Compound, Symmetry, Functional, Cell volume per atom [Å³ per atom]
La2CoSi, Amm2, r²SCAN, 24.8
YAc(CN2)3, R3, r²SCAN, 17.9
Cs3HgCl5, I4/mcm, r2SCAN+rVV10, 34.5
Cs4Rb3NaBr8, R-3m, r2SCAN+rVV10, 41.6
ordered KBr0.2Cl0.8, R-3m, r2SCAN+rVV10, 31.2
Y6Co2Sn, Immm, r²SCAN, 25.8
Pb4MgTi2WO12, I4/mmm, r²SCAN, 12.5
MnIr2Al8, Immm, r²SCAN, 14.8